Computed values

Q: What does AM05+SOC give for B2CIr2Y in I4/mmm, no. 139?
A: The average DOS within approximately ±0.2 eV of the Fermi level is 0.366 states/eV per atom.

Task: estimate the HSE06 hybrid DFT result for intermetallic MoZn3 in Pm-3m, no. 221.
Answer: average DOS within approximately ±0.2 eV of the Fermi level 0.178 states/eV per atom and mean magnitude of the group velocity on the Fermi surface 5.955 10⁵ m/s

Q: What does rev-vdW-DF2 give for TaTiPd2 in P4mm?
A: The average DOS within approximately ±0.2 eV of the Fermi level is 0.478 states/eV per atom and the mean magnitude of the group velocity on the Fermi surface is 4.084 10⁵ m/s.

Task: estimate the rev-vdW-DF2 result for Ag4Pd4Ge (silver palladium germanide) in I4/mmm, no. 139.
Answer: average DOS within approximately ±0.2 eV of the Fermi level 0.404 states/eV per atom